Compound  Space group  Case  Functional  Computed maximum gap around the Fermi energy [eV]  Computed HOMO-LUMO gap [eV]
Mg3F2Br4  No. 139  Se dopant on a Br site, on 1 of 16 sublattice sites  DFT (PBEsol)  2.085  0.812